Calculated properties

compound & functional & remark & E_a relative to separately adsorbed reactants [eV] \\
\hline
step from cyclo[CCH2CH(O)CHCHCH]* and O* (initial state) to cyclo[CCHCH(O)CHCHCH]* and OH* (final state) on the Mo(110) facet & r2SCAN+rVV10//rev-vdW-DF2 & the same calculation in rev-vdW-DF2 missed its lab check & 1.53 \\
the reaction RuCl2(CO)3* + SiH3* → RuCl(CO)3* + SiH3Cl* on Ru(0001) & rev-vdW-DF2 & this method missed its lab check; only an estimate, as no saddle converged; a reactant or product has no intact minimum & 0.90 \\